Calculated properties

[LAK] TaNbO₄ (space group #47): density of states within about 0.4 eV of the Fermi level = 0.357 states/eV per atom